Simulation summary

- SnSi6CGe6 (Cm), Bi substituting for Ge (site 6 of 6), 1 in 18: r2SCAN substitution energy E_sub 1.3 eV
- Zr2RuPt3Si4 (P-4m2, #115), Nb_Zr defect, 1-in-8 replacement: HSE06 substitution energy E_sub 1.5 eV
- AuAg5 (P-62m, #189), Pd_Ag defect (next to 9 Ag and 3 Au), 1-in-30 replacement: SOGGA (remark: doubtful: it includes the strain energy of another functional's geometry) substitution energy E_sub -0.2 eV
- Ti4AuC2As (P-6m2), Li substituting for Au, 1 in 4: r2SCAN substitution energy E_sub 1.0 eV
- Tl4PbTe3 (I4/mcm), Br substituting for Te (8-fold site), 1 in 12: BLYP (remark: doubtful: it includes the strain energy of another functional's geometry) substitution energy E_sub -0.5 eV
- Ag2TlAlS4 (I-4), Pb substituting for Ag (site 1 of 2), 1 in 8: SG4 substitution energy E_sub 0.5 eV
- stannite Cu2HgGeTe4, Zn_Hg defect, 1-in-4 replacement: r2SCAN substitution energy E_sub -0.6 eV
- CaYAuSeTe2 (Cmcm, #63), Hg_Au defect, 1-in-6 replacement: TM (remark: doubtful: it includes the strain energy of another functional's geometry) substitution energy E_sub 0.9 eV
- KCuBi2S4 (P2_1, #4), Ag_K defect, 1-in-4 replacement: r2SCAN substitution energy E_sub 3.1 eV
- silver aluminate (Pna2_1, #33), Ru_Ag defect, 1-in-8 replacement: r2SCAN substitution energy E_sub 2.5 eV
- Cd4ZnS4Te (R3m, #160), Au_Cd defect (site 4 of 4), 1-in-16 replacement: r²SCAN+D4 substitution energy E_sub 2.4 eV
- Be2SSe (P-4m2, #115), P_S defect, 1-in-16 replacement: HSE06 substitution energy E_sub 3.1 eV
- Pb2SnSe2Te (P3m1, #156), Bi_Sn defect, 1-in-4 replacement: TM (remark: doubtful: it includes the strain energy of another functional's geometry) substitution energy E_sub 0.6 eV
- Sr2ZnO3 (Immm, #71), N_O defect (next to 1 Zn), 1-in-15 replacement: r2SCAN substitution energy E_sub 5.0 eV
- PdTeI (P4_2/mmc, #131), S_Te defect, 1-in-8 replacement: optB86b-vdW (remark: doubtful: it includes the strain energy of another functional's geometry) substitution energy E_sub 0.1 eV
- KLiPdCl6 (P312), Br substituting for Cl, 1 in 36: vdW-DF3-opt2 (remark: doubtful: it includes the strain energy of another functional's geometry) substitution energy E_sub 0.2 eV
- LiAgAl2Se4 (I-42m, #121), Hg_Ag defect, 1-in-5 replacement: PBEsol substitution energy E_sub 1.2 eV
- ZrSn3S4Se4 (Cm, #8), Al_Sn defect (next to 2 S and 4 Se), 1-in-6 replacement: r²SCAN+rVV10 (remark: doubtful: it includes the strain energy of another functional's geometry) substitution energy E_sub -0.6 eV
- SnGe2Se2Te (P3m1), Sb substituting for Ge (site 2 of 4), 1 in 12: r²SCAN+SOC (remark: doubtful: it includes the strain energy of another functional's geometry) substitution energy E_sub 0.6 eV
- UIrSi3 (I4mm, #107), Pt_Ir defect, 1-in-5 replacement: HSE06 (remark: doubtful: it includes the strain energy of another functional's geometry) substitution energy E_sub 0.3 eV
- In4Ga3As3Sb4 (P1, #1), Zn_In defect (site 1 of 4), 1-in-8 replacement: r²SCAN+rVV10 substitution energy E_sub 0.3 eV
- In5Ga3Sb8 (P1, #1), Ge_Ga defect (site 3 of 3), 1-in-6 replacement: PBEsol (remark: doubtful) substitution energy E_sub 0.8 eV
- Sn2Pt2S5Se3 (P3m1, #156), Al_Pt defect (next to 6 S), 1-in-6 replacement: LDA (remark: doubtful: it includes the strain energy of another functional's geometry) substitution energy E_sub -1.6 eV
- Y2CdGe2 (P4/mbm, #127), Ga_Ge defect, 1-in-12 replacement: PET-MAD-S 1.6 (machine-learned potential) substitution energy E_sub 0.2 eV
- La2TiRh4Si3 (C222), Zn substituting for Si (4-fold site), 1 in 9: r²SCAN+SOC (remark: doubtful: it includes the strain energy of another functional's geometry) substitution energy E_sub 1.3 eV
- Mg2CdZn2O5 (I-4m2, #119), Au_Mg defect, 1-in-10 replacement: HSE06 (remark: doubtful: it includes the strain energy of another functional's geometry) substitution energy E_sub 7.3 eV
- skutterudite ThPt4Ge12, Ag_Pt defect, 1-in-8 replacement: HSE06 substitution energy E_sub 2.4 eV
- Ba2SrWO6 (C2/m, #12), Se_O defect (5-fold site), 1-in-24 replacement: r2SCAN substitution energy E_sub 3.7 eV
- Sr2CaPt7Al2 (C2/m, #12), Ge_Al defect, 1-in-6 replacement: r2SCAN substitution energy E_sub 1.0 eV
- trititanium aluminide (P6_3/mmc, #194), Ir_Al defect, 1-in-6 replacement: PBEsol substitution energy E_sub 0.0 eV
- RhIn2S4 (Imma, #74), N_S defect (next to 3 In and 1 Rh), 1-in-16 replacement: PBEsol substitution energy E_sub 1.7 eV
- Hf4NbC5 (R-3m, #166), B_C defect (site 3 of 3), 1-in-20 replacement: r²SCAN+D3(BJ) (remark: doubtful: it includes the strain energy of another functional's geometry) substitution energy E_sub 0.6 eV